Simulation summary

* LaPdZnGe2 (I-4m2), +1% biaxial strain in the (110) plane: r2SCAN computed bandgap energy 0.00 eV
* rhombohedral In4Ga3P3As4 (R3m), [0001] axis strained by +3%, remaining dimensions unchanged: r2SCAN lowest zone-center optical phonon frequency (negative if imaginary) 30.91 cm⁻¹